Computed values

Within GGA-PBEsol, a neutral interstitial nitrogen atom (N$_{\mathrm{i}}$) in intermetallic Co$_{3}$Cu$_{2}$ (Cm) (30-atom supercell) (remark: doubtful) is found to have a total spin magnetic moment of the cell of 25.32 Bohr magnetons.
Within GGA-PBEsol, CsNa$_{2}$TaSe$_{3}$S (Cm) is found to have a polycrystalline longitudinal sound velocity of 2.400 km/s, an aggregate shear-wave velocity V$_{S}$ of 1.208 km/s and a Debye temperature from elastic constants of 128.3 K.
Within GGA-PBEsol, the intermetallic NiCu$_{3}$ (11$\bar{2}$0) surface (P$\bar{6}$m2) (film thickness 3.7 Å) is found to have a magnetic moment per atom of 0.14 Bohr magnetons per atom.
Within HSEsol, Sc$_{6}$PtSe$_{2}$ (scandium platinum selenide) (P$\bar{6}$2m) is found to have a V/N of 19.6 Å³ per atom.
Within r²SCAN, a (100) slab of intermetallic Y$_{4}$Ru$_{3}$Ni (thickness ≈ 7 Å, indexed as {110} in the underlying cubic cell, Pd substituted for the outermost Ni) is found to have a work function Φ of 3.86 eV.
Gallium incorporated on the cadmium sublattice (Ga$_{\mathrm{Cd}}$) (site 4 of 5) in Cd$_{7}$HgS$_{7}$Se (Cm) (on 1 of 14 sublattice sites) was studied in r²SCAN, where its computed widest band gap in the vicinity of the Fermi level equals 1.022 eV and its computed energy gap between occupied and unoccupied states equals 0.000 eV.
Within r²SCAN, the intermetallic IrAl$_{3}$ (100) surface (P4$_{2}$/mnm) (film thickness 13.1 Å) is found to have a γ$_{surf}$ of 2.02 J m⁻².
Within HSE03, the intermetallic Nb$_{5}$Sn (100) surface (Cmmm) (film thickness 4.6 Å) is found to have a work function Φ of 4.47 eV.
Zn$_{5}$SSe$_{3}$Te (R3m) was studied in r²SCAN+rVV10+SOC, where its computed bandgap equals 0.50 eV.
Within r²SCAN, rocksalt NbC is found to have a D(E) averaged from about 0.4 eV below to about 0.4 eV above E$_{F}$ of 0.361 states/eV per atom.
K$_{2}$NaUCl$_{6}$ (potassium sodium uranium chloride) (Fm$\bar{3}$m) was studied in PBEsol+SOC, where its magnetic moment per atom equals 0.26 Bohr magnetons per atom.
Within TASK, intermetallic Cd$_{2}$Hf$_{2}$Pt$_{3}$ (Cm) is found to have a D(E) averaged from about 0.4 eV below to about 0.4 eV above E$_{F}$ of 0.385 states/eV per atom.
Within GGA-PBEsol, a neutral gallium vacancy (V$_{\mathrm{Ga}}$) in Ta$_{6}$GaSb (tantalum gallium antimonide) (Pm$\bar{3}$) (32-atom supercell, elemental reference states) is found to have a ΔE$_{f}$ of 4.62 eV.
Within r²SCAN, intermetallic Pd$_{6}$Ga$_{6}$AlCd$_{2}$ (R$\bar{3}$) is found to have a V/N of 17.1 Å³ per atom.
Within GGA-PBEsol, a neutral selenium vacancy (V$_{\mathrm{Se}}$) in a sheet of ZrTiSe$_{2}$Te$_{2}$ (36-atom supercell) is found to have a work function Φ of 4.91 eV.
the intermetallic Ag$_{7}$Cu$_{2}$ (100) surface (P$\bar{1}$) (film thickness 14.4 Å) was studied in GGA-PBEsol (remark: doubtful: a label or description may not fit the structure that was computed), where its D(E) averaged from about 0.2 eV below to about 0.2 eV above E$_{F}$ equals 0.262 states/eV per atom.